| Compound | System | Functional | Remark | Distance from the B solute to the nearest Si atom [Å] | Distance from the B solute to the nearest Ni atom [Å] | Distance from the B solute to the nearest Ta atom [Å] | net Bader charge of the B solute [e] | Voronoi polyhedral volume of the B solute atom [Å^3] |
|---|---|---|---|---|---|---|---|---|
| interstitial B at the Si-terminated NiSi₂(111) ∥ Ta-terminated WC-prototype TaN(0001) coincidence interface | most favorable segregation site, 1 solute per 0.88 nm², supercell with 7:12 surface cells, rotation angle 10.9°, in-plane strains in TaN of -1% and -1% | DFT-r2SCAN | an idealized interface, with no sites tried inside the TaN | 2.07 | 2.12 | 2.38 | -1.10 | 11.0 |